DFT results

Compound; Symmetry; Theory; Remark; Result
SbTeBr; P3m1; DFT-HSE06; -; calculated least direct gap 1.26 eV
Mn23FeO32; P-1; r2SCAN+U; -; formation energy -2.04 eV per atom
Fe5(PO4)4; P-1; r2SCAN+U; the magnetic order is undecided; "largest atomic moment 3.93 μB; magnetisation 0.16 T; lead of parallel spins over the best other order -22 meV per magnetic atom"
Ba4Si3Br2; P21/m; r2SCAN+rVV10; -; net magnetic moment 0.00 μB per atom